Calculated properties

Calculations on hexagonal Mo1 N2 Zr1 in P-6m2 with DFT (PBEsol) yield a cell parameter a of 2.979 Å, a lattice constant c of 5.579 Å, a density of 8.336 g cm⁻³, a ⟨dNN⟩ of 2.178 Å, a minimum first-shell distance around Zr of 2.292 Å and a longest center-to-vertex distance in the Zr coordination polyhedron of 2.292 Å.
Calculations on monoclinic Hf1 O4 Si1 in C2/m with DFT (PBE) yield a lowest zone-centre optic mode frequency (negative when imaginary) of -109.7 1/cm.